DFT results

Ti2PN (P4/mmm, #123) was studied in PET-OMat-S (machine-learned potential), where its lowest optical phonon at the zone centre (negative if imaginary) equals -178.8 cm⁻¹.
Within PW91, HfCrFe2 (P4/mmm, #123) is found to have a lowest optical phonon at the zone centre (negative if imaginary) of 100.3 cm⁻¹.